* substitutional H atom in the top layer of Cu(100), H relaxed to one side of the vacancy, including the energy of vacancy formation: rev-vdW-DF2 height of H relative to the top atomic plane of the clean surface 0.67 Å, H off-centering distance 2.18 Å, nearest H–Cu separation 1.69 Å, QTAIM charge of H -0.27 e, Δr<sub>max</sub> (host atoms) 0.11 Å
* H in place of one Mo atom 0.7 Å below the stepped Mo(321) surface, H sits at the side of the vacancy, whose formation is included: rev-vdW-DF2 (remark: metastable, as the impurity lies lower away from the site) height of H relative to the top atomic plane of the clean surface 0.08 Å, H off-centering distance 2.30 Å, nearest H–Mo separation 1.89 Å, QTAIM charge of H -0.42 e, Δr<sub>max</sub> (host atoms) 0.09 Å
* H in place of one Mo atom 1.2 Å below the Si-terminated hexagonal MoSi2(10-11) surface, H sits at the side of the vacancy, whose formation is included: rev-vdW-DF2 (remark: metastable, as the impurity lies lower away from the site) height of H relative to the top atomic plane of the clean surface 0.65 Å, H off-centering distance 2.24 Å, nearest H–Si separation 1.52 Å, QTAIM charge of H -0.58 e, Δr<sub>max</sub> (host atoms) 0.96 Å
* H_ad on Ti<sub>5</sub>Si<sub>3</sub>(0001) (mixed Si/Ti termination), 2.1 H atoms per nm², energetically preferred site: rev-vdW-DF2 height of H relative to the top atomic plane of the clean surface 0.60 Å, nearest H–Ti separation 1.95 Å, QTAIM charge of H -0.64 e
* substitutional H at a lattice site 2.0 Å below the ferromagnetic Ni(111) surface, H relaxed to one side of the vacancy, including the energy of vacancy formation: rev-vdW-DF2 height of H relative to the top atomic plane of the clean surface -0.84 Å, H off-centering distance 1.15 Å, nearest H–Ni separation 1.65 Å, QTAIM charge of H -0.14 e, change in the slab's magnetic moment -1.0 Bohr magnetons, Δr<sub>max</sub> (host atoms) 0.04 Å